compound & symmetry & method & ρ [g/cc] & ⟨dNN⟩ [Å] & lattice parameter a [Å] & unit-cell edge length c [Å] & mean Ca-site bond distance (CN = 8) [Å] \\
\hline
CaGaAlTe4 & P4/nbm & r2SCAN & 4.822 & 2.745 & 8.137 & 6.732 & 3.430 \\